Relaxed structures from a DFT study of interstitial Ni at the P core of the 30° Shockley partial in InP (F-43m)

They can include metastable forms and reference structures, such as a clean host or a free molecule. Learned potentials proposed many of the starting structures, and made any amorphous part.

The defect in the dipole's cell (In288NiP288, charge -2), relaxed in r2SCAN:
577
Lattice="22.3452 -20.4671 0.9988 21.172 20.4671 -0.9253 0 0 16.707" pbc="T T T"
P 13.01 9.786 -0.413
In 27.556 7.227 -0.256
P 27.524 9.781 -0.253
In 15.438 10.625 -0.28
In 29.919 10.666 -0.335
P 15.472 13.188 -0.252
P 17.9 6.384 -0.235
P 25.15 6.375 -0.198
In 20.316 7.226 -0.197
P 20.294 9.783 -0.209
In 22.708 10.636 -0.202
P 22.718 13.192 -0.158
In 17.897 14.038 -0.172
In 25.129 14.057 -0.187
P 17.97 16.595 -0.077
P 25.174 16.61 -0.101
In 20.396 17.464 -0.054
In 15.813 0.418 0.03
P 13.473 -0.45 0.108
In 27.999 -2.982 0.229
In 13.491 -2.994 0.296
P 32.979 -3.746 0.364
In 11.179 -6.469 0.514
In 32.953 -6.327 0.478
P 11.157 -3.961 0.545
P 8.751 -7.267 0.634
In 6.413 -2.97 0.763
In 35.419 -2.933 0.847
P 6.518 -0.413 0.898
In 4.157 0.439 1.012
P 42.951 -0.444 1.097
In 40.564 0.421 1.166
P 35.618 -0.401 1.28
P 4.411 2.996 1.251
In 6.858 3.84 1.303
Ni 9.919 -0.605 1.448
P 6.921 6.404 1.41
In 35.928 3.881 1.518
P 35.973 6.43 1.557
In 9.367 7.197 1.603
P 11.888 2.914 1.7
P 33.522 3.123 1.688
In 31.15 7.288 1.703
P 31.136 9.829 1.733
In 11.798 10.666 1.657
In 14.287 3.806 1.832
P 14.249 6.375 1.754
P 28.766 6.384 1.826
In 16.667 7.222 1.843
P 16.659 9.783 1.818
In 26.319 10.633 1.842
P 19.192 2.974 1.942
In 28.829 3.825 1.886
P 21.531 6.376 1.898
In 23.941 7.224 1.89
P 23.91 9.779 1.883
In 19.079 10.63 1.877
P 19.099 13.189 1.919
P 26.317 13.182 1.886
In 21.516 14.046 1.937
P 31.265 -0.458 1.975
P 26.431 2.967 1.952
In 21.599 3.821 1.961
P 21.573 16.603 2.032
In 23.99 17.475 2.005
P 24.182 -0.443 2.1
In 12.128 0.358 2.145
In 19.366 0.422 2.112
In 26.58 0.413 2.065
P 16.985 -0.434 2.152
P 19.528 -17.486 2.299
In 21.938 -16.624 2.251
P 22.009 -14.064 2.335
In 24.427 -13.213 2.338
In 21.995 -6.394 2.334
P 21.931 -3.839 2.253
In 17.09 -2.986 2.286
In 24.342 -2.994 2.262
In 33.508 0.657 2.33
In 17.203 -13.195 2.397
P 24.448 -10.652 2.368
P 17.205 -10.643 2.424
In 19.611 -9.795 2.373
In 26.87 -9.809 2.411
P 19.586 -7.24 2.352
P 26.859 -7.248 2.379
In 14.754 -6.397 2.441
P 14.704 -3.85 2.385
P 29.235 -3.842 2.351
In 31.655 -2.955 2.389
In 29.282 -6.4 2.454
P 31.731 -10.687 2.552
In 12.383 -9.825 2.558
P 12.37 -7.288 2.599
P 34.167 -7.222 2.594
In 9.963 -2.956 2.614
In 7.548 -6.418 2.734
In 36.602 -6.405 2.824
P 7.575 -3.886 2.812
P 36.661 -3.845 2.918
In 39.109 -3.015 3.017
In 7.814 0.435 2.971
P 2.965 -0.431 3.094
P 39.367 -0.465 3.237
In 0.584 0.43 3.151
In 36.978 0.367 3.35
P 8.067 2.984 3.399
P 10.054 -0.531 3.582
P 37.098 2.951 3.57
In 10.551 3.689 3.712
P 10.579 6.295 3.713
In 34.779 7.262 3.663
In 32.382 3.983 3.804
P 32.348 6.51 3.795
In 12.992 7.196 3.82
P 13.007 9.777 3.764
In 29.93 10.654 3.836
P 17.895 6.374 3.943
In 27.559 7.235 3.917
P 27.528 9.786 3.921
In 15.431 10.627 3.896
P 15.458 13.193 3.926
P 15.544 2.955 3.952
P 30.038 2.963 3.961
In 17.953 3.814 4.014
In 25.22 3.821 4.033
P 25.155 6.376 3.976
In 20.31 7.221 3.981
P 20.291 9.778 3.967
In 22.705 10.633 3.975
P 22.718 13.19 4.016
In 17.884 14.036 4.009
In 25.129 14.054 3.983
In 30.125 0.384 4.103
P 22.82 2.968 4.056
P 17.945 16.594 4.114
P 25.179 16.61 4.074
In 20.369 17.463 4.128
P 27.736 -0.455 4.192
P 20.596 -0.439 4.197
In 15.752 0.403 4.232
In 22.983 0.416 4.181
P 23.125 -17.477 4.338
In 25.551 -16.616 4.34
In 20.719 -2.991 4.337
P 13.376 -0.448 4.311
In 18.317 -16.633 4.396
P 25.629 -14.054 4.431
In 20.8 -13.212 4.428
P 23.211 -7.245 4.43
In 18.378 -6.396 4.444
P 18.323 -3.845 4.367
P 25.567 -3.848 4.371
In 27.985 -2.997 4.413
P 18.391 -14.07 4.472
In 28.058 -13.211 4.494
P 20.815 -10.652 4.459
P 28.092 -10.644 4.513
In 16.003 -9.801 4.524
In 23.23 -9.803 4.453
P 15.98 -7.254 4.512
In 25.629 -6.404 4.456
P 32.992 -3.734 4.539
In 13.489 -2.993 4.475
P 13.607 -10.667 4.619
In 30.523 -9.802 4.621
P 30.536 -7.226 4.562
In 11.163 -6.429 4.698
In 32.956 -6.319 4.653
P 11.117 -3.896 4.71
P 8.752 -7.273 4.804
In 6.421 -2.975 4.909
In 35.459 -2.976 5.018
P 6.544 -0.413 5.059
In 33.594 0.649 5.128
In 4.172 0.438 5.197
P 42.877 -0.443 5.29
In 40.49 0.422 5.37
P 4.409 2.996 5.43
P 35.838 -0.478 5.483
In 6.856 3.837 5.478
P 6.919 6.399 5.595
In 35.954 3.887 5.677
P 35.982 6.433 5.74
In 9.364 7.194 5.769
In 11.796 10.664 5.83
P 11.828 2.865 5.881
P 33.565 3.098 5.862
P 14.227 6.339 5.929
In 31.143 7.291 5.904
P 31.135 9.829 5.917
In 14.259 3.763 6.003
In 28.817 3.828 6.028
P 28.76 6.385 6
In 16.65 7.201 6.016
P 16.649 9.766 5.991
In 26.319 10.625 6.017
P 19.2 2.972 6.116
P 26.422 2.967 6.126
In 21.606 3.82 6.137
P 21.533 6.376 6.074
In 23.943 7.222 6.064
P 23.909 9.776 6.059
In 19.07 10.617 6.052
P 19.094 13.177 6.092
P 26.31 13.176 6.061
In 21.509 14.038 6.109
P 31.471 -0.387 6.178
P 21.563 16.595 6.2
In 23.975 17.471 6.168
P 17.028 -0.446 6.296
P 24.158 -0.447 6.295
In 19.4 0.422 6.274
In 26.545 0.413 6.267
In 21.919 -16.619 6.43
P 21.93 -3.842 6.44
In 24.34 -2.997 6.445
In 12.071 0.34 6.397
P 19.507 -17.485 6.477
P 22 -14.059 6.513
In 24.418 -13.203 6.517
P 24.447 -10.643 6.546
P 19.587 -7.241 6.538
In 21.995 -6.396 6.515
P 14.734 -3.875 6.533
P 29.261 -3.818 6.525
In 17.116 -2.997 6.453
In 17.21 -13.194 6.574
P 17.207 -10.642 6.609
In 19.614 -9.795 6.554
In 26.87 -9.798 6.592
P 26.867 -7.236 6.557
In 14.772 -6.422 6.609
In 29.293 -6.382 6.63
In 31.684 -2.911 6.565
P 31.729 -10.691 6.728
In 12.393 -9.861 6.718
P 12.393 -7.33 6.732
P 34.163 -7.225 6.771
In 7.542 -6.44 6.901
In 9.955 -3.119 6.863
In 36.597 -6.41 7.014
P 7.538 -3.898 6.988
P 36.646 -3.852 7.126
In 39.086 -3 7.207
P 2.928 -0.434 7.245
In 7.658 0.42 7.202
In 0.558 0.436 7.307
P 39.304 -0.447 7.461
In 36.916 0.447 7.605
P 8.079 2.948 7.573
P 9.921 -0.646 7.692
P 37.097 3.002 7.764
In 34.771 7.26 7.848
In 10.56 3.71 7.909
P 10.573 6.302 7.888
P 13.005 9.776 7.938
In 32.367 3.898 7.954
P 32.357 6.449 7.964
In 12.992 7.196 7.994
In 29.917 10.647 8.014
P 15.552 2.961 8.121
P 30.001 2.996 8.128
P 17.895 6.378 8.116
In 27.555 7.221 8.097
P 20.288 9.777 8.144
P 27.521 9.774 8.098
In 15.433 10.618 8.072
P 15.466 13.182 8.102
In 30.181 0.449 8.209
P 22.82 2.966 8.238
In 17.961 3.821 8.183
In 25.223 3.819 8.214
P 25.149 6.373 8.155
In 20.312 7.22 8.156
In 22.702 10.627 8.15
P 22.706 13.182 8.193
In 17.891 14.033 8.182
In 25.116 14.037 8.158
P 25.139 16.59 8.243
P 27.789 -0.438 8.34
P 17.959 16.59 8.279
In 20.382 17.461 8.305
P 13.495 -0.49 8.403
P 20.566 -0.437 8.396
In 15.836 0.419 8.362
In 22.96 0.413 8.376
P 23.118 -17.473 8.511
In 25.544 -16.609 8.513
P 25.579 -3.839 8.547
In 20.712 -2.99 8.52
In 18.327 -16.622 8.584
P 25.624 -14.05 8.607
In 20.801 -13.208 8.61
P 20.82 -10.649 8.639
In 23.233 -9.799 8.634
P 23.218 -7.242 8.609
In 18.373 -6.396 8.628
In 25.635 -6.396 8.633
P 18.312 -3.842 8.558
In 13.551 -3.037 8.628
In 27.999 -2.983 8.583
P 18.393 -14.062 8.655
In 28.056 -13.214 8.675
P 28.089 -10.648 8.692
In 15.994 -9.803 8.707
P 15.971 -7.252 8.703
P 30.531 -7.23 8.739
P 32.978 -3.746 8.718
P 13.591 -10.659 8.814
In 30.52 -9.807 8.796
In 11.189 -6.568 8.841
In 32.952 -6.327 8.831
P 11.229 -4.058 8.829
P 8.745 -7.282 8.975
In 6.364 -3.006 9.087
In 35.419 -2.934 9.202
P 6.387 -0.444 9.227
In 4.056 0.463 9.363
P 42.923 -0.447 9.477
In 40.542 0.421 9.533
P 35.62 -0.402 9.636
P 4.403 3.002 9.603
In 6.868 3.816 9.658
P 6.921 6.381 9.771
P 9.968 -0.649 9.946
In 35.928 3.878 9.878
P 35.975 6.427 9.923
P 11.889 2.91 10.047
P 33.522 3.122 10.044
In 9.363 7.192 9.953
In 11.797 10.662 10.008
P 14.244 6.372 10.104
In 31.15 7.288 10.057
P 31.135 9.831 10.088
In 14.298 3.809 10.178
In 28.83 3.826 10.24
P 28.767 6.385 10.181
In 16.667 7.217 10.195
In 23.939 7.223 10.244
P 16.657 9.778 10.171
P 23.91 9.778 10.236
In 19.077 10.626 10.231
In 26.32 10.63 10.194
P 26.315 13.183 10.233
P 31.267 -0.458 10.33
P 19.186 2.972 10.294
P 26.432 2.968 10.307
In 21.596 3.818 10.313
P 21.529 6.374 10.251
P 19.097 13.185 10.273
In 21.514 14.041 10.292
In 12.251 0.387 10.428
In 26.584 0.415 10.423
P 21.57 16.598 10.385
In 23.985 17.467 10.358
P 16.951 -0.433 10.512
P 24.187 -0.443 10.463
In 19.345 0.42 10.472
In 21.926 -16.619 10.612
P 21.935 -3.841 10.616
In 17.102 -2.986 10.642
In 24.345 -2.994 10.62
P 19.519 -17.486 10.657
P 22.002 -14.061 10.693
In 24.418 -13.208 10.7
P 24.445 -10.648 10.726
In 19.613 -9.797 10.731
P 19.59 -7.242 10.715
P 26.858 -7.245 10.735
In 21.999 -6.395 10.692
P 14.714 -3.854 10.745
P 29.235 -3.841 10.705
In 31.655 -2.956 10.743
In 33.51 0.656 10.686
In 17.203 -13.197 10.756
P 17.207 -10.644 10.787
In 26.866 -9.804 10.77
In 14.758 -6.406 10.796
In 29.281 -6.399 10.808
In 9.978 -3.11 10.816
P 31.728 -10.693 10.904
In 12.384 -9.827 10.922
P 34.165 -7.226 10.947
P 12.369 -7.285 10.963
In 7.546 -6.428 11.076
P 7.566 -3.882 11.132
In 36.6 -6.408 11.178
In 7.821 0.41 11.156
P 36.659 -3.847 11.273
In 39.107 -3.017 11.376
P 2.953 -0.441 11.463
In 0.574 0.432 11.52
P 39.362 -0.468 11.606
In 36.975 0.365 11.712
P 8.142 2.92 11.729
P 37.097 2.948 11.93
In 34.776 7.274 12.024
In 10.607 3.716 12.089
P 10.585 6.307 12.064
P 13.009 9.781 12.117
In 32.382 3.987 12.159
P 32.348 6.515 12.151
In 13.002 7.203 12.177
In 29.931 10.667 12.189
P 15.531 2.967 12.307
P 30.039 2.966 12.316
P 17.892 6.372 12.296
P 25.156 6.379 12.33
In 20.31 7.219 12.335
In 27.56 7.24 12.271
P 20.293 9.778 12.32
P 27.53 9.794 12.275
In 15.434 10.63 12.25
In 22.708 10.633 12.329
P 15.461 13.195 12.279
In 25.138 14.054 12.339
P 22.817 2.969 12.41
In 17.951 3.811 12.368
In 25.219 3.822 12.387
P 22.725 13.191 12.369
In 17.888 14.037 12.364
P 25.197 16.612 12.417
P 27.74 -0.454 12.547
In 22.972 0.417 12.535
In 30.127 0.387 12.457
P 17.953 16.594 12.469
In 20.378 17.461 12.487
P 20.581 -0.439 12.552
In 15.667 0.416 12.564
P 23.127 -17.476 12.692
In 25.555 -16.617 12.7
P 18.314 -3.84 12.732
P 25.569 -3.846 12.728
In 20.714 -2.99 12.695
P 13.247 -0.438 12.651
In 18.314 -16.633 12.756
P 18.391 -14.071 12.831
P 25.629 -14.056 12.787
In 20.798 -13.212 12.788
P 20.816 -10.653 12.818
In 23.229 -9.802 12.812
P 23.213 -7.245 12.788
In 18.375 -6.393 12.801
In 25.63 -6.401 12.813
In 13.472 -2.99 12.81
In 27.988 -2.996 12.769
In 28.059 -13.215 12.851
P 28.092 -10.649 12.865
In 16.001 -9.794 12.883
P 15.974 -7.245 12.876
P 30.535 -7.228 12.914
P 32.991 -3.736 12.892
P 13.602 -10.651 12.989
In 30.523 -9.804 12.974
In 11.129 -6.361 13.022
In 32.956 -6.321 13.007
P 11.067 -3.794 13.019
P 8.74 -7.253 13.157
In 6.445 -2.987 13.268
P 6.703 -0.43 13.337
In 35.457 -2.978 13.374
In 4.285 0.424 13.491
In 33.593 0.651 13.484
P 42.888 -0.446 13.661
In 40.499 0.421 13.733
P 35.833 -0.48 13.842
P 4.446 2.983 13.768
In 6.897 3.805 13.822
P 6.935 6.377 13.93
In 35.953 3.89 14.032
P 35.982 6.436 14.095
In 9.371 7.196 14.13
P 11.857 2.896 14.248
P 33.565 3.101 14.216
In 11.798 10.666 14.186
P 14.239 6.361 14.288
In 31.144 7.306 14.257
P 16.657 9.777 14.345
P 31.132 9.846 14.271
In 14.274 3.79 14.374
In 28.818 3.834 14.381
P 21.532 6.375 14.427
P 28.762 6.392 14.353
In 16.661 7.214 14.373
In 23.942 7.223 14.418
P 23.911 9.778 14.413
In 19.078 10.625 14.407
In 26.32 10.632 14.374
P 19.106 13.184 14.445
P 26.314 13.182 14.42
P 31.471 -0.387 14.533
P 19.193 2.973 14.471
P 26.422 2.97 14.479
In 21.601 3.819 14.491
In 21.523 14.046 14.465
In 24.012 17.478 14.525
P 16.962 -0.434 14.627
P 24.156 -0.446 14.644
In 19.353 0.42 14.613
In 26.543 0.416 14.619
P 21.592 16.603 14.553
P 19.513 -17.486 14.832
In 21.925 -16.622 14.788
P 21.928 -3.841 14.795
In 17.079 -2.986 14.803
In 24.338 -2.996 14.799
In 12.046 0.368 14.806
P 22.003 -14.062 14.868
In 17.209 -13.19 14.93
In 24.42 -13.206 14.875
P 24.449 -10.646 14.9
In 19.613 -9.793 14.909
In 26.872 -9.798 14.944
P 19.585 -7.239 14.892
P 26.869 -7.237 14.91
In 21.994 -6.395 14.87
P 14.688 -3.843 14.895
P 29.263 -3.819 14.879
In 31.684 -2.911 14.919
P 17.207 -10.638 14.964
In 14.748 -6.392 14.959
In 29.294 -6.383 14.983
P 31.731 -10.69 15.079
In 12.374 -9.797 15.069
P 12.35 -7.252 15.078
P 34.164 -7.224 15.124
In 9.938 -3.01 15.229
In 7.545 -6.423 15.272
In 36.599 -6.409 15.367
P 7.548 -3.887 15.353
P 36.649 -3.851 15.479
In 7.793 0.434 15.539
In 39.09 -3.001 15.561
P 3.029 -0.427 15.567
In 0.634 0.428 15.646
P 39.305 -0.448 15.816
P 8.095 2.976 15.936
P 10.005 -0.601 15.965
In 36.917 0.447 15.959
P 37.1 3.002 16.115
P 10.581 6.316 16.245
In 34.765 7.277 16.192
In 10.574 3.721 16.282
In 32.366 3.903 16.306
P 32.355 6.454 16.315
In 12.998 7.207 16.356
P 15.556 2.967 16.485
P 30 2.998 16.48
In 17.96 3.827 16.543
In 30.18 0.451 16.561
P 22.818 2.968 16.59
In 25.222 3.82 16.567
P 20.552 -0.435 16.727
P 27.788 -0.437 16.691
In 22.949 0.413 16.719
P 23.141 -17.479 16.858
In 18.33 -16.623 16.937
In 25.57 -16.626 16.86
P 18.295 -3.835 16.9
P 25.58 -3.84 16.899
In 20.698 -2.987 16.868
P 18.396 -14.063 17.007
P 25.637 -14.063 16.953
In 20.803 -13.208 16.964
In 28.066 -13.22 17.013
P 28.093 -10.652 17.037
P 20.822 -10.65 16.992
In 23.235 -9.8 16.986
P 15.958 -7.24 17.045
P 23.218 -7.242 16.961
In 18.361 -6.389 16.975
In 25.636 -6.396 16.986
P 13.582 -10.639 17.149
In 15.988 -9.792 17.055
In 30.523 -9.807 17.15
P 30.533 -7.231 17.092
